{"compound": "C14 MoBe₂", "space_group": "P6₃/mmc, No. 194", "method": "isotropic Eliashberg theory in PBEsol", "superconducting Tc within the isotropic approximation to Eliashberg theory [K]": 0.3}
{"compound": "Ge₂Si₅As", "space_group": "P3̄m1, No. 164", "method": "r2SCAN+D4", "incompressibility [GPa]": 55}